Relaxed structures from a DFT study of Cu on Al's site at the Sb core of the 30° Shockley partial in AlSb (F-43m)

They can include metastable forms and reference structures, such as a clean host or a free molecule. Learned potentials proposed many of the starting structures, and made any amorphous part.

The defect in the dipole's cell (Al287CuSb288), relaxed in r2SCAN:
576
Lattice="23.3494 -21.4254 1.0394 22.1577 21.4254 -0.9375 0 0 17.4789" pbc="T T T"
Sb 13.611 10.251 -0.399
Al 16.153 11.134 -0.262
Al 31.246 11.148 -0.342
Sb 18.73 6.689 -0.211
Sb 26.299 6.658 -0.178
Al 28.812 7.54 -0.239
Al 21.26 7.566 -0.175
Sb 21.228 10.24 -0.188
Sb 28.762 10.203 -0.237
Al 23.754 11.122 -0.181
Sb 16.184 13.816 -0.234
Al 18.725 14.701 -0.153
Al 26.287 14.678 -0.168
Al 18.804 4.018 -0.14
Al 26.38 3.989 -0.119
Sb 23.762 13.797 -0.139
Sb 18.795 17.378 -0.061
Sb 26.316 17.354 -0.083
Al 24 0.43 0.039
Al 16.587 0.467 0.048
Al 21.336 18.282 -0.031
Sb 14.134 -0.468 0.142
Al 14.141 -3.148 0.305
Al 29.271 -3.118 0.252
Sb 31.911 -7.561 0.421
Cu 11.665 -6.881 0.446
Sb 34.466 -3.907 0.416
Al 34.443 -6.612 0.524
Sb 11.807 -4.361 0.589
Sb 9.264 -7.653 0.698
Al 6.67 -3.175 0.792
Al 37.027 -3.061 0.908
Sb 6.709 -0.478 0.943
Al 4.262 0.476 1.052
Sb 44.902 -0.461 1.17
Al 42.403 0.451 1.232
Sb 4.616 3.134 1.32
Sb 37.194 -0.398 1.363
Al 7.187 3.993 1.395
Sb 7.242 6.678 1.494
Al 37.573 4.096 1.604
Sb 37.61 6.762 1.638
Al 9.79 7.545 1.702
Sb 12.439 3.068 1.83
Sb 35.07 3.266 1.801
Al 32.576 7.626 1.797
Sb 32.542 10.289 1.821
Al 12.343 11.173 1.761
Sb 14.909 6.682 1.869
Sb 30.088 6.678 1.937
Sb 17.428 10.248 1.937
Sb 10.456 -0.712 2.011
Al 14.967 4.003 1.954
Al 30.156 4.002 2.002
Sb 22.523 6.671 2.019
Al 17.446 7.57 1.961
Al 25.044 7.553 2.009
Sb 25.004 10.225 2.002
Al 19.962 11.131 1.995
Al 27.521 11.108 1.956
Sb 19.98 13.809 2.035
Sb 27.525 13.776 2.002
Sb 32.742 -0.45 2.117
Sb 20.076 3.118 2.069
Sb 27.651 3.105 2.069
Al 22.599 3.999 2.082
Al 22.511 14.697 2.055
Sb 22.567 17.374 2.148
Al 25.095 18.274 2.125
Sb 25.303 -0.461 2.219
Al 27.813 0.433 2.181
Al 20.243 0.451 2.245
Sb 17.737 -0.441 2.295
Al 12.825 0.44 2.261
Sb 20.401 -18.293 2.388
Al 22.922 -17.39 2.354
Sb 22.99 -14.714 2.434
Al 25.519 -13.826 2.448
Al 22.982 -6.687 2.442
Sb 22.929 -4.015 2.373
Al 17.89 -3.111 2.405
Al 25.451 -3.131 2.379
Al 17.966 -13.792 2.493
Sb 17.964 -11.122 2.514
Sb 25.544 -11.148 2.477
Al 28.077 -10.263 2.528
Al 20.483 -10.243 2.473
Sb 20.457 -7.57 2.452
Sb 28.071 -7.585 2.497
Al 15.353 -6.673 2.511
Sb 15.391 -4.005 2.503
Sb 30.566 -4.011 2.479
Al 33.092 -3.075 2.532
Al 12.868 -10.185 2.603
Al 30.604 -6.689 2.58
Al 10.439 -3.332 2.629
Al 35.055 0.725 2.613
Sb 33.165 -11.182 2.689
Sb 35.716 -7.554 2.741
Sb 12.806 -7.488 2.652
Al 7.894 -6.801 2.817
Sb 7.913 -4.126 2.919
Al 38.266 -6.697 2.98
Al 8.18 0.434 3.008
Sb 38.327 -4.016 3.069
Al 40.891 -3.138 3.171
Sb 3.087 -0.467 3.244
Al 0.594 0.456 3.304
Sb 41.152 -0.467 3.398
Al 38.655 0.408 3.498
Sb 8.508 3.067 3.567
Sb 38.8 3.113 3.737
Al 36.343 7.654 3.823
Al 11.079 3.909 3.948
Sb 11.075 6.614 3.917
Al 33.865 4.183 3.997
Sb 33.821 6.826 3.989
Al 13.609 7.555 4.03
Sb 13.611 10.251 3.972
Al 31.301 11.147 4.037
Al 28.829 7.567 4.128
Sb 28.792 10.238 4.13
Al 16.15 11.14 4.11
Sb 16.175 13.825 4.141
Sb 16.256 3.115 4.18
Sb 31.424 3.108 4.173
Al 18.791 4.003 4.235
Al 26.385 3.996 4.248
Sb 18.721 6.678 4.161
Sb 26.316 6.67 4.19
Al 21.252 7.561 4.197
Sb 21.226 10.237 4.182
Al 23.752 11.124 4.19
Sb 23.766 13.801 4.23
Al 18.716 14.703 4.222
Al 26.29 14.69 4.198
Al 31.521 0.411 4.328
Sb 23.874 3.107 4.275
Sb 18.776 17.381 4.322
Sb 26.353 17.371 4.28
Al 21.315 18.282 4.345
Sb 21.538 -0.453 4.418
Sb 29.021 -0.462 4.411
Al 24.042 0.437 4.396
Al 16.41 0.452 4.448
Sb 24.168 -18.29 4.534
Al 19.145 -17.392 4.588
Al 26.706 -17.391 4.551
Sb 26.781 -14.713 4.637
Al 21.728 -13.819 4.626
Sb 24.253 -7.581 4.635
Al 19.184 -6.684 4.63
Sb 19.154 -4.013 4.586
Sb 26.731 -4.025 4.587
Al 21.665 -3.124 4.551
Al 29.257 -3.124 4.63
Sb 13.882 -0.466 4.573
Sb 19.209 -14.712 4.66
Al 29.322 -13.832 4.707
Sb 21.744 -11.142 4.654
Sb 29.359 -11.147 4.726
Al 24.27 -10.256 4.657
Al 16.698 -10.237 4.702
Sb 16.659 -7.571 4.684
Al 26.784 -6.699 4.667
Al 14.101 -3.137 4.68
Sb 14.173 -11.097 4.771
Al 31.899 -10.254 4.848
Sb 31.917 -7.558 4.789
Sb 34.486 -3.905 4.78
Al 11.608 -6.676 4.895
Al 34.451 -6.611 4.89
Sb 11.592 -3.984 4.934
Sb 9.116 -7.612 5.033
Al 6.727 -3.174 5.139
Al 35.115 0.724 5.228
Al 37.069 -3.094 5.257
Sb 6.985 -0.486 5.25
Al 4.456 0.446 5.381
Sb 44.824 -0.46 5.565
Al 42.326 0.454 5.638
Sb 37.432 -0.465 5.71
Sb 4.642 3.121 5.679
Al 7.199 3.996 5.745
Al 37.597 4.104 5.932
Sb 7.25 6.68 5.852
Sb 37.614 6.773 5.993
Sb 35.114 3.243 6.127
Al 9.795 7.548 6.065
Al 12.343 11.177 6.131
Sb 12.399 3.048 6.223
Sb 14.897 6.666 6.244
Al 32.574 7.631 6.204
Sb 32.557 10.287 6.213
Al 14.945 3.982 6.333
Al 30.146 4.007 6.34
Sb 30.084 6.682 6.307
Al 17.437 7.561 6.331
Sb 17.424 10.241 6.304
Al 27.527 11.106 6.327
Sb 20.082 3.116 6.436
Sb 27.643 3.106 6.439
Al 22.603 3.999 6.45
Sb 22.526 6.671 6.386
Al 25.047 7.553 6.374
Sb 25.008 10.225 6.369
Al 19.96 11.126 6.364
Sb 19.982 13.804 6.401
Sb 27.51 13.776 6.378
Al 22.512 14.697 6.422
Sb 32.963 -0.389 6.47
Sb 22.575 17.374 6.507
Al 25.102 18.282 6.48
Sb 17.762 -0.454 6.596
Sb 25.272 -0.464 6.611
Al 20.261 0.447 6.577
Al 27.771 0.433 6.582
Al 22.909 -17.388 6.727
Sb 20.384 -18.291 6.761
Sb 22.984 -14.711 6.805
Al 25.512 -13.817 6.82
Sb 25.544 -11.14 6.846
Al 20.483 -10.242 6.84
Sb 20.453 -7.57 6.822
Al 22.979 -6.69 6.811
Sb 15.383 -4.034 6.844
Sb 22.927 -4.017 6.751
Sb 30.592 -3.989 6.843
Al 17.882 -3.125 6.759
Al 25.447 -3.134 6.754
Al 12.666 0.429 6.815
Al 17.971 -13.791 6.855
Sb 17.962 -11.121 6.883
Al 28.08 -10.256 6.899
Sb 28.081 -7.575 6.866
Al 15.42 -6.706 6.89
Al 30.617 -6.673 6.947
Al 33.124 -3.04 6.889
Al 12.922 -10.284 6.993
Sb 12.922 -7.629 7.005
Sb 33.167 -11.18 7.057
Sb 35.713 -7.55 7.114
Al 7.861 -6.771 7.24
Al 10.372 -3.273 7.224
Sb 7.865 -4.11 7.332
Al 38.261 -6.691 7.363
Sb 38.309 -4.008 7.467
Sb 3.131 -0.457 7.537
Al 40.87 -3.126 7.556
Al 0.632 0.457 7.62
Al 8.004 0.48 7.568
Sb 10.373 -0.659 7.832
Sb 41.057 -0.447 7.821
Al 38.551 0.488 7.956
Sb 8.463 3.11 7.958
Sb 38.779 3.169 8.118
Al 36.357 7.619 8.211
Al 11.055 3.926 8.329
Al 33.864 4.059 8.343
Sb 11.065 6.627 8.291
Sb 33.849 6.729 8.349
Sb 13.61 10.253 8.341
Al 13.604 7.558 8.4
Al 31.291 11.136 8.412
Sb 16.276 3.115 8.546
Sb 31.39 3.133 8.531
Sb 18.728 6.686 8.529
Al 28.822 7.552 8.502
Sb 28.787 10.223 8.501
Al 16.153 11.136 8.478
Sb 16.185 13.818 8.507
Al 31.607 0.471 8.614
Sb 23.87 3.105 8.648
Al 18.8 4.013 8.601
Al 26.384 3.995 8.621
Sb 26.307 6.667 8.562
Al 21.258 7.564 8.565
Sb 21.227 10.239 8.552
Al 23.753 11.121 8.559
Sb 23.756 13.797 8.604
Al 18.727 14.703 8.589
Al 26.275 14.685 8.575
Sb 29.099 -0.453 8.744
Sb 18.797 17.38 8.679
Sb 26.305 17.36 8.659
Al 21.339 18.284 8.711
Sb 21.49 -0.452 8.799
Al 24.001 0.433 8.779
Al 16.574 0.457 8.79
Sb 24.175 -18.29 8.894
Al 26.713 -17.392 8.906
Al 21.648 -3.123 8.922
Sb 14.12 -0.488 8.883
Al 19.143 -17.385 8.965
Sb 19.204 -14.706 9.033
Sb 26.784 -14.714 8.998
Al 21.726 -13.817 8.997
Sb 21.744 -11.14 9.023
Al 24.272 -10.254 9.027
Sb 24.259 -7.578 9.002
Al 19.195 -6.686 9.013
Al 26.79 -6.694 9.034
Sb 19.136 -4.012 8.956
Sb 26.743 -4.018 8.955
Al 14.145 -3.171 9.046
Al 29.271 -3.119 8.992
Al 29.326 -13.839 9.072
Sb 29.359 -11.153 9.094
Al 16.702 -10.25 9.084
Sb 16.682 -7.579 9.074
Sb 14.188 -11.14 9.174
Al 31.897 -10.257 9.217
Sb 31.911 -7.561 9.16
Al 11.68 -6.867 9.233
Sb 34.467 -3.906 9.155
Al 34.444 -6.611 9.263
Sb 11.715 -4.238 9.269
Sb 9.134 -7.635 9.397
Al 6.65 -3.155 9.53
Al 37.028 -3.058 9.647
Sb 6.702 -0.462 9.687
Al 4.253 0.48 9.794
Sb 44.904 -0.46 9.91
Al 42.403 0.453 9.971
Sb 37.197 -0.396 10.102
Sb 4.609 3.139 10.06
Al 7.177 4.007 10.138
Sb 7.238 6.688 10.236
Al 37.576 4.089 10.346
Sb 37.614 6.751 10.385
Al 9.789 7.547 10.443
Sb 35.071 3.262 10.543
Al 32.583 7.619 10.54
Al 12.342 11.175 10.501
Sb 12.44 3.073 10.568
Sb 14.91 6.684 10.608
Sb 32.567 10.276 10.569
Al 14.968 4.006 10.693
Al 30.157 4.001 10.741
Sb 30.092 6.676 10.677
Al 17.447 7.572 10.7
Al 25.045 7.555 10.748
Sb 17.428 10.25 10.676
Sb 25.011 10.227 10.739
Al 19.962 11.132 10.734
Al 27.53 11.108 10.697
Sb 27.527 13.78 10.741
Sb 10.443 -0.676 10.757
Sb 20.075 3.115 10.808
Sb 27.652 3.105 10.808
Al 22.598 3.998 10.821
Sb 22.524 6.671 10.757
Sb 19.984 13.81 10.777
Al 22.516 14.698 10.802
Sb 32.742 -0.452 10.857
Al 27.814 0.433 10.919
Sb 22.571 17.374 10.893
Al 25.099 18.276 10.875
Sb 25.304 -0.461 10.958
Sb 17.733 -0.45 11.033
Al 12.825 0.447 11.002
Al 20.239 0.447 10.984
Sb 20.398 -18.29 11.127
Al 22.919 -17.388 11.093
Sb 22.931 -4.015 11.113
Al 17.879 -3.123 11.143
Al 25.452 -3.131 11.119
Sb 22.986 -14.712 11.173
Al 17.967 -13.797 11.234
Al 25.517 -13.825 11.188
Sb 25.541 -11.147 11.216
Al 20.487 -10.245 11.213
Sb 20.469 -7.573 11.196
Sb 28.069 -7.586 11.237
Al 22.989 -6.688 11.182
Sb 15.381 -4.033 11.241
Sb 30.566 -4.012 11.219
Sb 17.969 -11.128 11.261
Al 28.076 -10.265 11.268
Al 15.425 -6.709 11.274
Al 30.602 -6.69 11.319
Al 33.092 -3.076 11.271
Sb 33.165 -11.18 11.43
Al 12.936 -10.293 11.394
Sb 12.932 -7.636 11.421
Al 10.41 -3.292 11.388
Al 35.056 0.722 11.355
Sb 35.716 -7.552 11.481
Al 7.883 -6.768 11.603
Al 38.266 -6.695 11.72
Sb 7.896 -4.103 11.663
Sb 38.327 -4.015 11.808
Al 8.168 0.445 11.759
Al 40.891 -3.138 11.911
Sb 3.087 -0.466 11.99
Al 0.593 0.456 12.046
Sb 41.153 -0.467 12.138
Al 38.655 0.408 12.24
Sb 8.501 3.076 12.307
Sb 38.8 3.112 12.483
Al 36.358 7.627 12.591
Al 11.078 3.906 12.687
Al 33.866 4.182 12.739
Sb 11.074 6.613 12.657
Sb 33.825 6.821 12.732
Sb 13.61 10.251 12.712
Al 13.608 7.554 12.769
Al 16.15 11.14 12.85
Al 31.308 11.133 12.777
Sb 16.255 3.113 12.918
Sb 31.425 3.107 12.912
Sb 18.722 6.678 12.899
Sb 26.316 6.669 12.928
Al 21.253 7.561 12.935
Al 28.829 7.564 12.867
Sb 21.228 10.238 12.92
Sb 28.795 10.234 12.869
Al 23.755 11.124 12.927
Sb 16.174 13.825 12.88
Sb 23.874 3.107 13.014
Al 18.79 4.002 12.974
Al 26.385 3.996 12.987
Sb 23.782 13.802 12.975
Al 18.716 14.703 12.963
Al 26.312 14.688 12.952
Sb 26.365 17.368 13.031
Sb 29.021 -0.462 13.15
Al 24.042 0.437 13.134
Al 31.52 0.411 13.067
Sb 18.776 17.38 13.061
Al 21.314 18.282 13.087
Sb 21.539 -0.453 13.155
Al 16.409 0.448 13.187
Sb 24.165 -18.289 13.274
Al 19.144 -17.391 13.33
Al 26.703 -17.39 13.293
Sb 19.153 -4.016 13.323
Sb 26.731 -4.026 13.327
Al 21.662 -3.124 13.289
Sb 13.883 -0.475 13.307
Sb 19.207 -14.711 13.405
Sb 26.779 -14.713 13.378
Al 21.727 -13.819 13.367
Sb 21.743 -11.141 13.399
Al 24.269 -10.256 13.398
Sb 16.694 -7.576 13.449
Sb 24.254 -7.581 13.379
Al 19.203 -6.688 13.382
Al 26.784 -6.7 13.408
Al 14.106 -3.147 13.422
Al 29.256 -3.124 13.369
Al 29.32 -13.832 13.452
Sb 29.357 -11.147 13.468
Al 16.707 -10.243 13.456
Sb 31.915 -7.558 13.529
Sb 34.485 -3.905 13.52
Sb 14.201 -11.143 13.561
Al 31.897 -10.253 13.589
Al 11.666 -6.739 13.606
Al 34.45 -6.611 13.63
Sb 11.61 -4.036 13.649
Sb 9.152 -7.627 13.769
Al 6.743 -3.184 13.909
Al 37.068 -3.094 13.997
Sb 6.987 -0.495 14
Al 35.115 0.723 13.971
Al 4.457 0.442 14.129
Sb 44.823 -0.461 14.306
Al 42.325 0.454 14.379
Sb 4.644 3.118 14.419
Sb 37.432 -0.466 14.452
Al 7.202 3.987 14.493
Sb 7.251 6.673 14.597
Al 37.601 4.097 14.687
Sb 37.619 6.761 14.758
Al 9.796 7.545 14.805
Sb 35.114 3.242 14.869
Al 32.572 7.64 14.94
Al 12.342 11.175 14.87
Sb 12.397 3.035 14.962
Sb 14.896 6.662 14.982
Sb 30.085 6.682 15.046
Sb 17.424 10.24 15.042
Sb 32.559 10.296 14.961
Al 14.943 3.976 15.071
Al 30.146 4.008 15.077
Sb 22.525 6.671 15.124
Al 17.436 7.559 15.069
Al 25.046 7.551 15.113
Sb 25.005 10.223 15.106
Al 19.96 11.125 15.102
Al 27.523 11.1 15.066
Sb 19.984 13.803 15.139
Sb 27.55 13.767 15.127
Sb 32.962 -0.39 15.21
Sb 20.082 3.117 15.174
Sb 27.643 3.106 15.178
Al 22.603 3.999 15.189
Al 22.515 14.695 15.161
Sb 22.577 17.372 15.247
Al 25.105 18.278 15.226
Sb 17.766 -0.452 15.333
Sb 25.271 -0.464 15.35
Al 20.264 0.448 15.315
Al 27.771 0.434 15.32
Sb 20.383 -18.291 15.503
Al 22.909 -17.388 15.468
Sb 22.983 -14.711 15.546
Sb 22.925 -4.017 15.489
Al 17.878 -3.124 15.495
Al 25.446 -3.133 15.493
Al 17.97 -13.788 15.604
Al 25.512 -13.817 15.561
Sb 17.964 -11.119 15.639
Sb 25.544 -11.14 15.587
Al 28.079 -10.255 15.641
Al 20.483 -10.242 15.588
Sb 20.458 -7.569 15.576
Sb 28.08 -7.574 15.607
Al 15.365 -6.714 15.614
Al 22.98 -6.69 15.558
Sb 15.385 -4.034 15.588
Sb 30.591 -3.989 15.583
Al 33.123 -3.04 15.628
Al 12.665 0.411 15.552
Al 12.908 -10.216 15.724
Al 30.616 -6.673 15.688
Sb 33.166 -11.182 15.797
Sb 12.865 -7.564 15.809
Sb 35.711 -7.552 15.853
Al 7.934 -6.823 16.02
Al 10.44 -3.39 15.993
Al 38.259 -6.692 16.102
Sb 7.905 -4.154 16.089
Sb 38.308 -4.01 16.207
Al 40.869 -3.128 16.294
Sb 3.13 -0.461 16.28
Al 8.034 0.44 16.311
Al 0.632 0.457 16.36
Sb 10.397 -0.743 16.562
Sb 41.058 -0.45 16.561
Al 38.552 0.483 16.699
Sb 8.478 3.081 16.698
Sb 38.783 3.16 16.866
Sb 11.066 6.622 17.029
Al 36.346 7.651 16.954
Al 11.06 3.921 17.069
Al 33.863 4.066 17.081
Sb 33.846 6.74 17.088
Al 13.604 7.555 17.139
Sb 16.28 3.122 17.284
Sb 31.389 3.137 17.27
Al 31.607 0.473 17.353
Sb 23.867 3.101 17.387
Sb 21.489 -0.453 17.538
Sb 29.099 -0.451 17.484
Sb 24.177 -18.291 17.633
Al 26.716 -17.394 17.647
Al 19.144 -17.385 17.708
Sb 26.785 -14.717 17.737
Al 21.727 -13.817 17.74
Sb 24.261 -7.577 17.747
Sb 19.133 -4.01 17.694
Sb 26.742 -4.016 17.694
Al 21.646 -3.124 17.66
Sb 19.207 -14.707 17.776
Al 29.328 -13.842 17.813
Sb 29.36 -11.155 17.834
Sb 21.747 -11.14 17.767
Al 24.273 -10.253 17.769
Al 16.684 -10.229 17.827
Sb 16.645 -7.559 17.811
Al 19.169 -6.684 17.754
Al 26.791 -6.692 17.776
Sb 14.162 -11.098 17.911
Al 31.898 -10.258 17.956
